Simulation summary

An In atom (neighbours O at 2.05, 2.11, 2.17, 2.18 and 2.25 Å; nearest metal Zn at 3.09 Å; 4.02 Å from the defect) at interstitial H (charge 0; as H on metal; nearest metals In at 2.0 Å, Ga at 2.1 Å, Ga at 2.7 Å, Ga at 2.7 Å and In at 2.8 Å) in non-crystalline InGaZnO4 formed by cooling at 3 kelvin per picosecond was studied in r2SCAN (remark: a learned potential made the glass; the structure isn't a minimum in HSE06; this method's Ga and In couplings were 30 to 70% too small in two measured radicals; the isotropic part lacks core polarization; this form is never the stable one in HSE06), where its isotropic hyperfine constant A_iso of ¹¹⁵In equals -22.0 MHz, its smallest-magnitude principal value of the ¹¹⁵In hyperfine tensor equals -20.9 MHz, its second-strongest principal hyperfine coupling to the indium-115 nucleus equals -22.3 MHz and its largest-magnitude principal value of the ¹¹⁵In hyperfine tensor equals -22.7 MHz.
the aqueous equilibrium [CrO3F]⁻ + HF ⇌ [CrO2F2(OH)]⁻ was studied in r²SCAN-D4/SMD//B3LYP-D4 with no outer waters (remark: not checked against measurements, and ωB97M-V/SMD's mean absolute error on binding constants is 8.1 log units), where its log_10 K (25 °C) equals -9.9.
Within transition-state theory on r²SCAN+rVV10, the reaction MoF6 → MoF5* + F* on clean (0001) surface of cobalt (0.84 nm² cell, gas at 10 Pa) (remark: this method missed its lab check on sticking probabilities) is found to have an Arrhenius activation energy E_a with the adsorbed state as initial state, T = 250 °C of 0.34 eV, a log10 A (s⁻¹), reaction from the adsorbed state, 250 °C of 12.3, a common logarithm of the forward reaction rate coefficient (per second, from the adsorbed state) at 250 °C of 9.1 and a log10 of the forward rate per site in s⁻¹ at 250 °C, ignoring the reverse reaction of 4.2.
Within PBEsol on r²SCAN+rVV10 geometries, a shorted capacitor of polar (Pca21) Hf0.5Zr0.5O2 (001) between W(110) electrodes (8 cation planes thick, ordered alloy, bcc W strained to fit the film, abrupt single-domain model, polarization counted from cubic fluorite, with 1 O added for each outermost cation at its top interface, polarized toward the top interface) (remark: the same calculation in HSE06 missed its lab check) is found to have an electron barrier Φ_e at the interface with negative bound polarization charge of 1.26 eV, an electron barrier Φ_e at the interface with positive bound polarization charge of 1.20 eV, a hole Schottky barrier height with polarization pointing away from the interface of 2.77 eV and a hole Schottky barrier height with polarization pointing toward the interface of 2.83 eV.
Within transition-state theory on rev-vdW-DF2//r²SCAN+rVV10, butanethiol adsorbed on H/Ge(100)-(2×1) at one H per dimer atom (1.28 nm² cell, gas at 10 Pa) (remark: not checked against measurements) is found to have a log10 of the equilibrium site occupancy (fraction of sites) by the intact molecule at 250 °C, neglecting reactions of -9.7.
Within r²SCAN+rVV10, TaCl5 adsorbed on Si(111), with one CH3 on each top Si atom (coverage 0.87 per nm², intact) (remark: the gap nearly closes, so it's sensitive to the cell and method) is found to have a nearest nonbonded approach of adsorbate Ta to surface C of 3.65 Å and a largest Δr(Ta–Cl) upon adsorption of 0.041 Å.
Within HSE06 on HSE06+D3(BJ) geometries, a Si atom (bonded to 4 O at 1.61 to 1.63 Å; 7.3 Å into the amorphous SiO2 from the interface) in a stack of amorphous SiO2/monolayer MoS2 stack (remark: one small model of the interface) is found to have a ground-state IAO charge of Si of 1.84 e.
Within r²SCAN+rVV10, a C atom (in C7H11HfN; bonded to H, 2 C and Hf; one of 5 alike) of the adsorbed product of the step O-H* + O-Hf(C5H5)(NMe2)2* → (O)2Hf(C5H5)(NMe2)* + HNMe2 (earlier: HfCp(NMe2)3 binds at O-H and loses NMe2 as HNMe2) on am-SiO2 with a surface OH concentration of 4.1 per nm² (coverage 0.69 per nm²) (remark: one small patch, and a learned potential made the glass; the surface is metastable, as it has a lower form; the product may have lower forms) is found to have a r(C-H) of 1.08 Å, a bond length d(C-C) of 1.42 Å, a r(C-Hf) of 2.51 Å and a height above the topmost non-hydrogen atom of the adsorbate-free surface of 2.9 Å.